Simulation summary

At the r2SCAN level, triclinic ordered Hf0.5Zr0.5SnO4 (P-1) (1 + 1 superlattice) shows a formation enthalpy of -2.83 eV/atom.

At the MACE-MPA-0 (machine-learned potential) level, Zn4SSe2Te (I-42m) shows a formation enthalpy of -0.67 eV/atom.

According to PBE+D3(BJ), MoWS2Se2 (P-6m2) (1 + 1 superlattice) has a formation enthalpy of -0.77 eV/atom.

At the PW91 level, trigonal AlIn2BN4 (P3m1) (2 + 2 superlattice) shows a formation enthalpy of -0.33 eV/atom.